Computed values

Formula & Functional & Remark & Smallest bond length between Ir of the adsorbate and Al of the surface [Å] & Shortest Ir(adsorbate)–Ir(surface) bond length [Å] & Smallest bond length between C of the adsorbate and Ir of the surface [Å] & r_max(Ir–C), adsorbate-internal bonds [Å] & Maximum C-C bond length within the adsorbate [Å] & r_max(C–O), adsorbate-internal bonds [Å] \\
\hline
Ir(CH2CHCH2)(CO)3 adsorbed on Al/Ir-terminated IrAl(110) & rev-vdW-DF2 & some starts fell apart, so it may be short-lived & 2.54 & 2.86 & 2.01 & 2.33 & 1.51 & 1.18 \\